{"formula": "PbGe2Si2", "sg": "R3m", "xc": "optB86b-vdW", "density of states within about 0.2 eV of the Fermi level [states/eV per atom]": 0.078}
{"formula": "CoAl₄", "sg": "R3̄m", "xc": "HISS", "remark": "doubtful: the run may have ended in a false, metastable or unconverged electronic or spin state", "density of states within about 0.2 eV of the Fermi level [states/eV per atom]": 0.255, "spin polarisation near the Fermi level [%]": -6.84, "largest spin moment on one atom [μB]": 1.741}
{"formula": "Ag₆InSn", "sg": "P6̄m2", "xc": "r2SCAN", "density of states within about 0.2 eV of the Fermi level [states/eV per atom]": 0.289}
{"formula": "HfNb₂C₂N", "sg": "P3m1", "xc": "TPSS", "density of states within about 0.2 eV of the Fermi level [states/eV per atom]": 0.313}
{"formula": "Nb₅Ag", "sg": "P4/mmm", "case": "on the lattice of Nb5Cu", "xc": "r2SCAN", "density of states within about 0.2 eV of the Fermi level [states/eV per atom]": 0.891}
{"formula": "Zn₂N", "sg": "Pnnm", "xc": "r2SCAN", "density of states within about 0.2 eV of the Fermi level [states/eV per atom]": 0.346}
{"formula": "PbRe₂O₆", "sg": "P3̄1m", "xc": "PBEsol+U+SOC", "density of states within about 0.2 eV of the Fermi level [states/eV per atom]": 0.631, "largest spin moment on one atom [μB]": 0.704, "largest orbital moment on one atom, in size [μB]": 0.072}
{"formula": "MoPt", "sg": "P-6m2", "xc": "PBEsol", "density of states within about 0.2 eV of the Fermi level [states/eV per atom]": 0.750, "mean Fermi velocity [10⁵ m/s]": 5.710, "Drude plasma energy (mean over directions) [eV]": 7.027, "Drude plasma energy (in the basal plane) [eV]": 7.197, "Drude plasma energy (along c) [eV]": 6.673, "resistivity times mean free path, ρλ (mean over directions) [10⁻¹⁶ Ω m²]": 6.388}
{"formula": "Ti₃MoRu₄", "sg": "Pmmm", "xc": "r2SCAN+SOC", "density of states within about 0.2 eV of the Fermi level [states/eV per atom]": 0.747}
{"formula": "Ta₂CdC", "sg": "P6₃/mmc", "xc": "rSCAN", "density of states within about 0.2 eV of the Fermi level [states/eV per atom]": 0.281}
{"formula": "Ag₂Zn", "sg": "I4/mmm", "xc": "WC", "density of states within about 0.2 eV of the Fermi level [states/eV per atom]": 0.284, "mean Fermi velocity [10⁵ m/s]": 11.46}
{"formula": "ScIrFeGa", "sg": "F-43m", "xc": "r2SCAN", "density of states within about 0.2 eV of the Fermi level [states/eV per atom]": 1.508, "mean Fermi velocity [10⁵ m/s]": 1.839, "spin polarisation near the Fermi level [%]": -72.26, "largest spin moment on one atom [μB]": 2.659}
{"formula": "HfTa₃Rh₄", "sg": "Cm", "case": "+1.6% biaxial strain in the (001) plane, other dimensions held", "xc": "optB86b-vdW", "density of states within about 0.2 eV of the Fermi level [states/eV per atom]": 0.820}
{"formula": "Ag₃AsSe₄", "sg": "P4̄3m", "case": "-1.6% biaxial strain in the (111) plane", "xc": "PBEsol", "density of states within about 0.2 eV of the Fermi level [states/eV per atom]": 0.470, "energy relative to the unstrained cell [meV/atom]": 2.870, "mean in-plane stress, positive in tension [GPa]": -1.134}
{"formula": "Zr₃Mo₃C₄", "sg": "C2", "xc": "optPBE-vdW", "density of states within about 0.2 eV of the Fermi level [states/eV per atom]": 0.557}
{"formula": "TaRh₂Zn", "sg": "Fm3̄m", "xc": "rMS-RPBEl", "density of states within about 0.2 eV of the Fermi level [states/eV per atom]": 0.718, "mean Fermi velocity [10⁵ m/s]": 3.036}